* a-InGaZnO (In:Ga:Zn = 2:1:1), Zn atom (bonded to 4 O; 3.83 Å from the defect) at an O vacancy (charge 0; the missing O was bonded to 2 In and 1 Ga; nearest metals Ga at 1.6 Å, In at 1.7 Å, In at 2.2 Å, Zn at 3.8 Å and In at 3.9 Å): r2SCAN meta-GGA (remark: not checked against measurements; a learned potential made the glass; with the core hole its sign may differ) Zn 1s XPS binding energy shift (initial-state approximation) referenced to the mean of all Zn sites in the defect-free film 0.10 eV, Zn 1s binding energy shift in the initial-state approximation, relative to the same atom without the defect -0.03 eV
* isolated Cr⁰–In⁰ atom pair, lowest electronic state found, positive if the In end is positive: scalar-relativistic r2SCAN dipole moment at a separation of 1.2 Å -0.48 D, dipole moment at a separation of 1.3 Å -2.84 D, dipole moment at a separation of 1.4 Å -3.30 D, dipole moment at a separation of 1.5 Å -3.54 D, dipole moment at a separation of 1.6 Å -0.57 D, dipole moment at a separation of 1.8 Å -1.02 D
* bare Ta(110), ordered monolayer of the phosphonic acid C4H11O3P (R-PO(OH)2 → RPO3H* + ½ H2, R = butyl), 4.35 molecules per nm², 1 per cell: rev-vdW-DF2 count of tail torsion angles in the gauche state 0 per cell, mean count of surface attachment bonds 2 per molecule, average length of the bonds between the molecule's oxygen and surface tantalum 2.13 Å
* one K atom on free-standing monolayer 1H-MoS2 with a vacancy of one Mo and three of its S neighbours (cut from the upper face), at the transition state for passing through: r2SCAN+rVV10 signed height from the midplane of the layer, positive above -0.41 Å, Bader effective charge of K, positive for electron loss 0.72 e, Hirshfeld-partitioned spin magnetization on K 0.02 μB, spin moment of the whole cell (N↑ − N↓) 1 μB, shortest K-S distance 2.74 Å, shortest K-Mo distance 3.17 Å